First-principles data

According to DFT-r2SCAN, Ta2WMo8 in C2/m has a spectral width of the indefinite-permittivity range of 0.00 eV and a mean imaginary dielectric constant ε₂ due to interband transitions at wavelengths of 800 to 2500 nm of 33.